formula; symmetry; case; functional; remark; result; expt.
PbGe3S2Se2; Imm2, no. 44; -; optB88-vdW; without LO-TO splitting; ω_max(Γ) 243 1/cm; -
Zr3Sc intermetallic; Pm-3m, no. 221; at the lattice parameters of CeZr3; MACE-MPA-0 (machine-learned potential); -; bulk elastic modulus 59 GPa; -
Cu6SeS5; P3m1; at 1.5 GPa; PBE; -; "lattice constant a 3.812 angstrom; unit-cell parameter c 16.61 angstrom; density 4.929 g/cm^3; avg. NN distance r_NN 2.231 angstrom"; -
tin silicide (SnSi3); R-3m, no. 166; -; GFN1-xTB (tight binding); -; mean atomic volume 24.1 Å³ per atom; -
Ga2InBN4; P3m1, no. 156; -; GFN1-xTB (tight binding); -; mean atomic volume 11.9 Å³ per atom; -
CoPd; P-6m2; +1.5% uniaxial strain along [0001]; PBE; -; mean atomic volume 13.5 Å³ per atom; -
AuGaS2; P-3m1; -; PET-OMat-S (machine-learned potential); -; mean atomic volume 18.4 Å³ per atom; -
tantalum niobium vanadium nitride (TaNb3V2N6); P3m1, no. 156; (0001) in-plane biaxial strain of -0.75%; PBE; -; mean atomic volume 10.1 Å³ per atom; -
magnesium zinc oxide (Mg5ZnO6); C2/m, no. 12; (001) in-plane biaxial strain of -3%; PET-MAD-S 1.6 (machine-learned potential); -; "E_strain 21.54 meV/atom; direction-averaged in-plane stress σ_ip (positive for tension) -12.95 GPa"; -
lead germanide (PbGe3); Cmcm, no. 63; -; PBE; -; ΔH_f 0.14 eV atom⁻¹; -
β-lithium gallate; -; -1.5% uniaxial strain parallel to [010]; MACE-MPA-0+D3(BJ) (machine-learned potential); -; "E_strain 0.863 meV/atom; tension-positive uniaxial stress -1.705 GPa"; -
indium aluminum phosphide (In5Al3P8); R3m, no. 160; R3m configuration, 38% heteroatomic pairs; PBEsol; -; calculated E_g^dir 1.235 eV; -
InSbSe2Te; R3m; -2% biaxial strain in the (0001) plane; LDA (VWN); -; calculated electronic band gap 0.00 eV; -
Ni2CuAg intermetallic; Amm2, no. 38; -; PET-OMat-S (machine-learned potential); -; bulk elastic modulus 146 GPa; -
epsilon-tantalum nitride; P-62m, no. 189; (0001) in-plane biaxial strain of +1%; rev-vdW-DF2; -; calculated electronic band gap 0.00 eV; unstrained TaN (ε, hexagonal, P-62m): band gap 0 eV (a metal, no gap)
CdPbSSe; P3m1, no. 156; -1% uniaxial strain parallel to [11-20]; PBE; -; "harmonic average of the effective mass of holes over crystal directions 0.504 mₑ; E_strain 0.436 meV/atom; tension-positive uniaxial stress -0.504 GPa"; -
magnesium zinc oxide (MgZnO2); P3m1, no. 156; (0001) in-plane biaxial strain of +1.5%; PBE; without LO-TO splitting; ω_max(Γ) 504 1/cm; -
PtNi5 intermetallic; Cmmm, no. 65; +2% uniaxial strain parallel to [001]; MACE-MPA-0 (machine-learned potential); -; "E_strain 2.385 meV/atom; tension-positive uniaxial stress 3.330 GPa"; -
barium zirconium titanium oxide (Ba2ZrTiO6); P4/mmm, no. 123; -; PBE0; -; calculated E_g^dir 4.634 eV; -
W3Mo; P2/m; +4.5% shear strain between [001] and [010]; r²SCAN; -; calculated electronic band gap 0.00 eV; -
cubic rubidium zinc fluoride; -; -; PBEsol; without LO-TO splitting; ω_max(Γ) 375 1/cm; -
B2 FeCo; Pm-3m; -; PBE; -; Debye temperature from elastic constants 488.1 K; -
MoSeTe; -; ultrathin sheet, biaxially strained in plane by +3.6%; LDA; -; harmonic average of the effective mass of holes over crystal directions 2.876 mₑ; -
NiCu2As2O7; C2/c, no. 15; -; r²SCAN; -; largest single-site spin moment (m_max) 1.630 μ_B; -